Mg₂CdZn₂S₅ in I4̄m2 / r2SCAN meta-GGA / Bader volume averaged over Mg sites: 6.3 Å3 / Bader volume averaged over Cd sites: 20.1 Å3 / Bader volume averaged over Zn sites: 13.5 Å3 / Bader volume averaged over S sites: 31.8 Å3